DFT results

Q: What does r²SCAN give for Si diffusion along the Σ3 (110) twist grain boundary in bcc W (remark: this method missed its lab check)?
A: The E_segr vs the solute in its ground-state site in bulk W (<0 = bound) is -0.34 eV.